DFT results

compound  symmetry  system  functional  remark  result
alpha-Al2O3  R-3c  cerium-for-aluminum substitution (CeAl)  r²SCAN  -  Q_Bader(Ce), q = +1 2.35 e; Q_Bader(Ce), q = 0 2.02 e
monoclinic HfO2  -  cerium-for-hafnium substitution (CeHf)  r²SCAN  this charge state isn't settled  Q_Bader(Ce), q = +2 2.41 e
hexagonal InN  -  cerium-for-indium substitution (CeIn)  r²SCAN  -  Q_Bader(Ce), q = +1 2.07 e
cubic Y2O3  -  cerium-for-yttrium substitution (CeY), at the 8a Wyckoff position with 6 O nearest neighbours, average distance 2.28 Å  r²SCAN  -  Q_Bader(Ce), q = +1 2.35 e; Q_Bader(Ce), q = 0 2.07 e; Q_Bader(Ce), q = -1 1.72 e
tetragonal GeO2  -  cerium-for-germanium substitution  r²SCAN  -  Q_Bader(Ce), q = 0 2.43 e